Calculations on the transition state of the gas-phase reaction MoCp2 + Si(OH)(OSiH3)3 → MoH(OSi(OSiH3)3)Cp2 (triplet path; second reactant: a molecular model of a lone silanol; surface modeled: silica) with ωB97X-D3(BJ) yield an interatomic distance R(H-O) of the cleaving bond of 1.61 angstrom, a Mayer bond order (MBO) of the H–O bond being broken of 0.11, a length of the forming Mo–H bond of 1.69 angstrom, a Mayer bond order of the forming Mo-H bond of 0.69, a length of the forming Mo–O bond of 2.85 angstrom and a Mayer bond order of the forming Mo-O bond of 0.17.

Calculations on the Hf(CH3O)4 + CH3SH → Hf(CH3O)3(CH3S) + CH3OH protolysis transition state in the gas phase (on the S = 0 spin surface) with ωB97X-D3(BJ) yield a length of the forming H–O bond of 1.24 angstrom and a Mayer bond order of the forming H-O bond of 0.37.